Calculated properties

PbTi7Si16O48 (space group #3) by r2SCANh -> cell volume per atom 11.7 Å3/atom
Cs7Sr4Ta6O20 (space group #139) by r2SCAN+rVV10 -> cell volume per atom 27.0 Å3/atom